First-principles data

With the study of a defect (r²SCAN+rVV10, against HSE06's band edges), we obtain for B on C's site in T2-MgAl2C2 (space group P-3m1) an E_f(defect) at EF = (EV + EC)/2 for the most favorable chemical potentials of 1.09 eV.
With GGA-PBEsol, we obtain for Nb₅In₂Te₂ (space group I4/mmm) a formation enthalpy of -0.16 eV/atom.
With HSE, we obtain for ZnBe₃Se₄ (space group C2) a calculated band gap Eg of 3.56 eV.
With the study of a defect (r²SCAN, against HSE06's band edges), we obtain for Hf_Ta in Ag₃TaS₄ (space group P-43m) an E_f(defect) at EF = (EV + EC)/2 for the most favorable chemical potentials of 0.52 eV.
Calculations on Hg13In4As12Se36 (space group C2) with r²SCAN+rVV10 yield a magnetization M of 0.00 μB per atom.
With r²SCAN, we obtain for V₂MoO₇ (space group Pa-3) a largest local moment of 0.66 μB, a magnetization of 0.00 T, a magnitude of the spin polarisation P at the Fermi energy of 0.00 % and an energy gain of the FM state over the most stable alternative spin configuration of -21 meV per magnetic atom.
Calculations on the (221) facet of L12 yttrium trialuminide (space group Pm-3m) with r²SCAN yield a surface energy of 1.14 J m-2.
With r²SCAN, we obtain for the (101) facet of Sc₃Rh₅B₂ (space group P4/mbm) a surface energy of 2.28 J m-2.
With DD-RSH-CAM, as a correction to r²SCAN+rVV10, we obtain for the (001) surface of Mg2CdTe3 (space group Pnnm) an ionization energy (IE) calculated with the DD-RSH-CAM hybrid functional of 6.36 eV and an E_vac − E_CBM (DD-RSH-CAM) of 3.09 eV.
Calculations on La₄PaNb₁₀Al₂₀ (space group I4/m) with r²SCAN yield a volume per atom of 19.2 Å³ per atom.
Calculations on MgRuN₂ (space group I-42d) with HSE yield a calculated band gap Eg of 0.00 eV.
With r²SCAN+rVV10, averaged at 300 K, we obtain for Hg₃CdSn₄(BO₃)₈ (space group R-3) a mean hole effective mass mh* of 2.65 mₑ.
With r²SCAN+rVV10, we obtain for Ta₂Sb (space group P4/nmm) a surface energy weighted by Wulff facet area fractions of 0.70 J m-2, a percentage of total facet area from the dominant form in the equilibrium morphology of 70 %, a flatness of the Wulff construction of 4.81, an elongation of the crystal's equilibrium form of 1, a degree of sphericity of the equilibrium crystal habit of 0.64 and an E_f of a 5 nm nanoparticle of 0.050 eV/atom.
With r²SCAN, we obtain for Bi₄HgW₃O₁₆ (space group Cc) a ρ of 9.06 g cm⁻³, a signed distance to the hull of all other phases (positive above) of 9 meV per atom and a cohesive energy of the solid of 5.09 eV/atom.
With r²SCAN, we obtain for Ca₅Si₂O₈F₂ (space group P2₁/c) a volume per atom of 14.1 Å³ per atom.
Experiment gives IrBi2 (monoclinic, P21/c) a band gap of 0 eV (a metal, no gap). Calculations on IrBi₂ (space group P31m) with r²SCAN yield a calculated band gap Eg of 0.00 eV.